Task: estimate the HSE06+D3 result for Hg₂SO₃F₄ (P2₁/c).
Answer: theoretical direct gap Eg^dir 3.18 eV, theoretical fundamental gap including spin–orbit effects 3.14 eV, crystallographic density Dx 6.32 g/cc and energy relative to the most stable decomposition products 23 meV atom⁻¹

Q: What does r2SCANh give for Al2SnO4 (Ama2)?
A: The theoretical direct gap Eg^dir is 4.73 eV, the theoretical fundamental gap including spin–orbit effects is 4.68 eV, the crystallographic density Dx is 4.02 g/cc and the energy relative to the most stable decomposition products is 93 meV atom⁻¹.

Q: What does hybrid DFT (HSE06) give for ScAl3N4 (Amm2)?
A: The theoretical direct gap Eg^dir is 4.38 eV, the crystallographic density Dx is 3.32 g/cc and the energy relative to the most stable decomposition products is 203 meV atom⁻¹.

As measured, Sb2O3 (orthorhombic, Pccn) has an optical gap of 3.3 eV. As measured, Sb2O3 (senarmontite, Fd-3m) has a band gap of 4.2 eV.
Q: What does hybrid DFT (HSE06) give for Sb₂O₃ (Cmcm)?
A: The theoretical direct gap Eg^dir is 3.97 eV and the theoretical fundamental gap including spin–orbit effects is 3.76 eV.

Task: estimate the hybrid DFT (HSE06) result for La₃Sb₅O₁₂ (I4̄3m).
Answer: theoretical direct gap Eg^dir 4.35 eV, theoretical fundamental gap including spin–orbit effects 4.34 eV, crystallographic density Dx 5.77 g/cc and energy relative to the most stable decomposition products -38 meV atom⁻¹

Task: estimate the hybrid DFT (HSE06) result for MgCO₃ (R32).
Answer: theoretical direct gap Eg^dir 7.13 eV

Task: estimate the HSE06+D3 result for Cs₆Sb₂Se₇ (P2₁).
Answer: theoretical direct gap Eg^dir 2.27 eV, theoretical fundamental gap including spin–orbit effects 2.18 eV, crystallographic density Dx 4.43 g/cc and energy relative to the most stable decomposition products 19 meV atom⁻¹

Q: What does hybrid DFT (HSE06) give for Lu₂Se₂S (R3̄m)?
A: The theoretical direct gap Eg^dir is 2.84 eV and the theoretical fundamental gap including spin–orbit effects is 2.18 eV.